Pb3O4 [Pbam] (+0.75% biaxial strain in the (100) plane) was studied in r2SCAN, where its total energy per atom referenced to zero strain equals 0.905 meV per atom and its mean biaxial stress (tension positive) equals 1.117 GPa.

Within r2SCAN, P₃PbSbSn₂Zn [P1] (under biaxial strain of -1% in the (100) plane) (remark: without LO-TO splitting) is found to have a highest optical phonon frequency at Γ of 338 cm-1.

Within r²SCAN+SOC, ordered In₀.₂₅Al₀.₇₅As₀.₂₅Sb₀.₇₅ [R3m] is found to have a computed energy gap of 0.00 eV.

ordered Cd₀.₇₅Hg₀.₂₅Te [P4̄3m] was studied in B3LYP, where its computed direct band gap equals 1.375 eV. As measured, Cd0.75Hg0.25Te (alloy, F-43m) has an optical gap of 1.03 eV (film, electrodeposited, annealed at 300 C, optical absorption).

WO₂ (tungsten(IV) oxide) [I4/mmm] was studied in r²SCAN+rVV10 (remark: doubtful), where its lattice parameter along the a axis equals 3.457 Å and its lattice constant c equals 4.900 Å.

Within PET-OMat-S+D3(BJ) (machine-learned potential), CaNa₂O₂ [P3̄m1] is found to have an elastic tensor component C44 of 53.71 GPa, a Poisson's ratio (Hill) of 0.231, a polycrystalline longitudinal sound velocity of 6.701 km/s, a S-wave velocity of the polycrystalline material of 3.964 km/s and a Debye temperature (elastic) of 548.4 K.

Within SevenNet-0 (machine-learned potential), ordered Sn₀.₁₂₅Ge₀.₁₂₅Si₀.₇₅ [Pmm2] (+4.5% shear deformation between [010] and [001]) is found to have a frequency of the lowest Γ-point optical mode (negative values denote imaginary frequencies) of 78.37 cm-1.

Within HSE06, Co₃Fe₂Sn [P3̄m1] is found to have a S-wave velocity of the polycrystalline material of 3.322 km/s and a Debye temperature (elastic) of 468.1 K.

Within HSE06, N₅Nb₂Ta₂Ti [P3m1] (remark: doubtful: it includes the strain energy of another functional's geometry) is found to have a formation energy of -1.33 eV per atom.

Mg₃Nb₂O₈ [R3̄m] was studied in PBEsol, where its mean atomic volume equals 11.9 Å³ per atom.

Within AM05+U, Al₄GdY [F4̄3m] is found to have a computed energy gap of 0.00 eV.

Within MACE-MPA-0 (machine-learned potential), Be₃CdS₃Se [Pmm2] (+1.5% uniaxial deformation along [100]) is found to have a frequency of the lowest Γ-point optical mode (negative values denote imaginary frequencies) of 68.63 cm-1.

ordered Ba₀.₂Ca₀.₈Te [C2/m] (under biaxial strain of -3% in the (001) plane) was studied in r2SCAN (remark: without LO-TO splitting), where its highest optical phonon frequency at Γ equals 209 cm-1.

SrHfO₃ (strontium hafnium oxide) [C2/m] was studied in SevenNet-0 (machine-learned potential), where its mean atomic volume equals 15.4 Å³ per atom.

Within r2SCAN, AlMnSi [Pnma] (remark: doubtful) is found to have a m_e* of 1.05 m_0.

Ga₂Gd₃Ir₆Y [R3m] was studied in HSE06, where its formation energy equals -0.89 eV per atom.